Calculations on LaZn$_{2}$HgSi (space group No. 107) with DFT-HSE06 (remark: without LO-TO splitting) yield a highest phonon wavenumber at q = 0 (without LO–TO splitting) of 294 cm^-1.
With DFT-HSE06, we obtain for elemental silicon (space group No. 12) a theoretical direct gap E$_{g}$,dir of 1.135 eV. Experiment gives Si (Fd-3m) a smallest direct gap of 3.4 eV (298 K, at Γ).
Calculations on HfTaSi (space group No. 46) with HSE12 (remark: doubtful: it includes the strain energy of another functional's geometry) yield an E − E(P4/nmm) of 17.17 meV per atom.
Calculations on Si$_{6}$CSn$_{2}$Ge$_{3}$ (space group No. 5) with DFT-r2SCAN yield a volume per atom of 20.7 Å³ per atom.
With DFT-PBEsol, we obtain for RbLiZnSe$_{2}$ (space group No. 119) an elastic stiffness c33 of 44.06 GPa, an elastic stiffness c44 of 14.19 GPa, a polycrystalline Poisson's ratio ν (Hill average) of 0.241, a longitudinal acoustic velocity (polycrystalline average) of 3.451 km s⁻¹, a S-wave velocity of the polycrystalline material of 2.016 km s⁻¹ and a θ$_{D}$^el of 232.4 K.
Calculations on Pd$_{5}$Au (space group No. 123) with DFT-r2SCAN (remark: doubtful) yield a DOS near E$_{F}$ (about ±0.2 eV) of 1.639 states/eV per atom.
Calculations on ZnInAsSe (space group R3m) with PBEsol+D3 yield a volume per atom of 25.3 Å³ per atom.
Calculations on Pt$_{5}$PdSi$_{3}$ (space group No. 38) with DFT-PBEsol yield a K$_{0}$ of 230 GPa.